Calculated properties

Crystal, Symmetry, System, Method, Remark, Result
post-reaction complex for the gas-phase ligand metathesis MoO2Cl2 + Al(C2H5)3 → MoO2(C2H5)Cl + Al(C2H5)2Cl, -, in the singlet electronic state, r2SCAN-D4//ωB97X-D3(BJ), not checked against measurements, H − H(separated reactants) at 298 K -171.0 kJ/mol
alpha-Si3N4, -, "Pt(Si) center, Wyckoff 6c, CN = 4 (N), d_avg = 1.74 Å, μi = μi(elemental phase)", r2SCAN with HSE06 band edges, not checked against measurements, formation energy for EF in the middle of the band gap 8.02 eV; preferred defect charge q with the electron chemical potential at mid-gap -1 e
gas-phase ligand exchange between RhCl(CO)2 and SiH2Cl2 to form RhH(CO)2 and SiHCl3, -, -, r2SCAN-D4//ωB97X-D3(BJ), not checked against measurements, ΔrH(298 K) -0.3 kJ/mol
"methylated amorphous SiO2 (a model of SiOCH), with 2.8 Si-CH3 and 1.4 OH per nm²", -, "reaction O-H* + Ru(C6H6)(chd) → O-Ru(C6H6)(chd·H)* (Ru(C6H6)(chd) = (benzene)(1,3-cyclohexadiene)ruthenium), 1.45 nm² cell", r2SCAN+rVV10, one patch of a glass that a learned potential made; the slab may have a lower form, Bader charge on the reacting O atom in the transition state -1.58 e; Bader charge on the reacting H atom in the transition state 0.12 e; Bader charge on the reacting Ru atom in the transition state 0.84 e; Bader charge on the reacting C atom in the transition state -0.05 e
"In-Ga-Zn oxide (amorphous, 4:1:1 metal atomic ratio)", -, "In atom (bonded to 5 O; to 6 O without the defect; 2.56 Å from the defect) at interstitial H (charge +1; as a hydroxyl; nearest metals Ga at 2.4 Å, In at 2.6 Å, In at 2.6 Å, In at 2.9 Å and Ga at 3.2 Å)", HSE06 on r2SCAN geometries, "such values missed their lab check, which had only other elements; a learned potential made the glass", ¹¹⁵In NQCC (C_Q) -140 MHz
beta-Ga2O3, C2/m, "F on O's site next to a vacancy of Ga, charge -2, on the Ga site with 4 O at 1.84 to 1.87 Å, the Ga site with 4 O at 1.84 to 1.87 Å, the Ga site with 4 O at 1.84 to 1.87 Å and the O site with 3 Ga at 1.84 to 1.94 Å", r2SCAN meta-GGA, such values missed their lab check, "initial-state chemical shift of the O 1s binding energy with respect to the defect-free host, averaged over 2 atoms located 4.0 Å from the center of the defect -1.15 eV; O 1s binding energy shift relative to defect-free bulk in the initial-state approximation (single atom 5.6 Å from the defect centre) -1.91 eV"
the reaction CH3CH2OH* + F* → CH3CH2O* + HF* on Mo(110), -, -, r2SCAN+rVV10//rev-vdW-DF2, not checked against measurements, reaction energy with each species adsorbed separately 0.16 eV
Cl on O's site in amorphous In-Ga-Zn oxide (In:Ga:Zn = 1:3:2), -, "at an O site originally bonded to Ga at 1.89 Å, Zn at 1.99 Å, Zn at 1.99 Å, Zn at 2.00 Å, Fermi level at the conduction band minimum, against ½Cl2 and ½O2", HISS, "a learned potential made the glass; not checked against measurements; one site in one model; the ion has left its site, so it's more like an interstitial near a neutral vacancy; includes a lasting rearrangement of the glass", formation energy at charge -1 3.43 eV
amorphous Al2O3 with 7.2 OH/nm², -, "reaction MoCl5 → MoCl4* + Cl* at a full inhibitor layer of ethanethiol (bound by EtSH + OH* → C2H5S* + H2O; 4.5 per nm²), A = 1.11 nm² per cell", HSE06-D3(BJ)//r2SCAN+rVV10, "not checked against measurements; from a constrained structure, not a true saddle; one patch of a glass that a learned potential made; the slab has a lower form", "TS energy relative to separated reactants 0.82 eV; activation energy from the adsorbed state 2.13 eV; transition-state energy difference between the inhibited and uninhibited surfaces (inhibited − uninhibited, each at its best site) 2.78 eV"
"2-atom Ir cluster on clean Ge(100), p(2×2) asymmetric-dimer reconstruction", -, "lowest-energy configuration found, surface reaction allowed", DFT (PBEsol), "the same calculation in r2SCAN+rVV10 missed its lab check; may include a change of the surface itself; an atom lies within the surface; it reacts with the surface, and a lower structure may well be missing", "Eb = [n E_adatom/slab − E_cluster/slab − (n − 1) E_slab]/n 1.31 eV; per-atom energy with the bulk metal as zero 0.52 eV; per-atom atomisation energy of the adsorbed cluster into gas-phase atoms, leaving the clean slab 7.85 eV"
BCl3 on the bare tantalum (110) surface, -, "coverage 0.81 per nm², reacted: split into BCl (on Ta) and 2 × Cl (on Ta), 2 B-Cl bonds opened", r2SCAN+rVV10, this method missed its lab check; other products may be lower, "energy of reactive adsorption from the gas phase, negative for exothermic adsorption -5.56 eV"
near-interface oxygen vacancy in a-Al2O3/a-InGaZn4O7, -, "d = 0.1 Å from interface 1 into a-Al2O3, first shell 2 Al / 2 Zn", HISS, one site in one model; one charge is only metastable; a nearby site is lower; a lower state of another sort isn't counted; not converged with the cell's size; a lower structure may be missing; the same calculation in HSE06 missed its lab check, defect level (+2/+1) above EV of a-InGaZn4O7 3.78 eV